First-principles data

InN$_4$Y$_3$ (Cmmm) by DFT-r2SCAN -> volume per atom 14.2 Å³ per atom